DFT results

Crystal	Space group	System	Functional	Electronic DOS in a window of about ±0.2 eV centered on the Fermi energy [states/eV per atom]
ScHf₅C₆	-	film, in (010) orientation,, about 10 Å thick ({110} on the underlying cubic axes), with Ta for the outermost Hf	SCAN+rVV10	0.466
Y₂PdGe	P2₁/m, no. 11	-	DFT-LDA	0.417